DFT results

HSE06 hybrid DFT run on zinc-blende cadmium(II) sulfide (110) (#216), 8.2 Å film finished: ionization potential = 6.61 eV [measured: CdS (phase not stated): ionisation energy = 6.7 eV (single crystal, (110) face, 1x1 surface)]
PBE0@PBE run on Bi2 In1 Sb1 Te6, atomically thin sheet (remark: doubtful) finished: ionization potential = 5.68 eV